Compound	Space group	System	Functional	Result
orthorhombic HfZr2TiPt4	Amm2, No. 38	-	a learned potential, harmonic, on a structure that the potential relaxed and DFT didn't	MLIP-predicted lowest ω_opt(Γ) (< 0 if imaginary) 87 cm⁻¹; MLIP highest zone-center phonon frequency without the non-analytical correction 219 cm⁻¹; lowest cell-doubling zone-boundary phonon frequency (MLIP, imaginary modes shown as negative) -20 cm⁻¹; MLIP minimum phonon frequency ω_min (negative if imaginary, otherwise 0) -20 cm⁻¹; MLIP maximum phonon frequency 245 cm⁻¹
Ta7NiSi4	Amm2	-	a learned potential, harmonic, on a structure that the potential relaxed and DFT didn't	MLIP-predicted lowest ω_opt(Γ) (< 0 if imaginary) 94 cm⁻¹; MLIP highest zone-center phonon frequency without the non-analytical correction 455 cm⁻¹; lowest cell-doubling zone-boundary phonon frequency (MLIP, imaginary modes shown as negative) 61 cm⁻¹; MLIP minimum phonon frequency ω_min (negative if imaginary, otherwise 0) 0 cm⁻¹; MLIP maximum phonon frequency 455 cm⁻¹; average vibrational frequency calculated with a machine-learned force field 214 cm⁻¹
monoclinic Na3CaFe2(PO4)3	C2/c, No. 15	-	a learned potential, harmonic, on a structure that the potential relaxed and DFT didn't	MLIP-predicted lowest ω_opt(Γ) (< 0 if imaginary) 44 cm⁻¹; MLIP highest zone-center phonon frequency without the non-analytical correction 1162 cm⁻¹; lowest cell-doubling zone-boundary phonon frequency (MLIP, imaginary modes shown as negative) -7 cm⁻¹; MLIP maximum phonon frequency 1189 cm⁻¹
Na3LiMg4Al2P6O24	Cc	element: Mg	a learned potential, harmonic, on a structure that the potential relaxed and DFT didn't	MLIP-predicted lowest ω_opt(Γ) (< 0 if imaginary) 52 cm⁻¹; MLIP highest zone-center phonon frequency without the non-analytical correction 1200 cm⁻¹; lowest cell-doubling zone-boundary phonon frequency (MLIP, imaginary modes shown as negative) 41 cm⁻¹; MLIP minimum phonon frequency ω_min (negative if imaginary, otherwise 0) 0 cm⁻¹; MLIP maximum phonon frequency 1222 cm⁻¹; average vibrational frequency calculated with a machine-learned force field 502 cm⁻¹